* (310) Be3TeS2 surface (space group Cmc21): r²SCAN+rVV10 surface formation energy 0.63 J/m^2